DFT results

(100) Au2SnTe3 surface (space group Imm2), 9.1 Å thick layer
functional: DFT (PBEsol)
E_vac − E_F: 4.94 eV

(110) B2 RuAl surface, 17.0 Å thick layer
functional: DFT (PBEsol)
E_vac − E_F: 4.81 eV

TaWS4, neutral antisite W on the Ta sublattice in a sheet, 36 atoms/cell
functional: DFT-LDA
E_vac − E_F: 6.05 eV

(001) pyrite-type NiS2 surface (space group Pa-3), 11.0 Å thick layer
functional: r2SCAN meta-GGA
E_vac − E_F: 4.96 eV

(010) C54 TiSi2 surface (space group Fddd), 10.2 Å thick layer
functional: vdW-DF-C09
E_vac − E_F: 4.55 eV
lab value: TiSi2 (Fddd): work function 4.1 eV

Nb2AsP (space group Imm2), (010) surface, 5.1 Å film
functional: DFT (PBE)
E_vac − E_F: 4.39 eV

SnSi2 (space group I4/mmm), (110) surface, 7.1 Å film
functional: PW91+SOC
E_vac − E_F: 3.89 eV

TiSn4S10, Cl substitutional on S (site 1 of 5) in a sheet, x_Cl = 5%
functional: HSE06 hybrid DFT
E_vac − E_F: 5.58 eV